Calculated properties

transition-state theory on HSE06-D3(BJ)//r²SCAN+rVV10 predicts that the reaction O-H* + O-SiCl3* → (O)2SiCl2* + HCl (later ligand exchange; following O-H* + SiCl4 → O-SiCl3* + HCl; the grafted Si is bonded to one O of the surface) on hydroxylated α-cristobalite SiO2(101) with 4.9 single silanols per nm² (surface cell area 1.63 nm²) (remark: r2SCAN+rVV10 missed its lab check on barriers) has a log10 of the rate constant of crossing the barrier in s⁻¹ (100 °C) of -7.6, a log10 of the rate constant of crossing the barrier in s⁻¹ (200 °C) of -3.5, a log10 of the rate constant of crossing the barrier in s⁻¹ (300 °C) of -0.9 and a log10 of the rate constant of crossing the barrier in s⁻¹ (400 °C) of 0.9.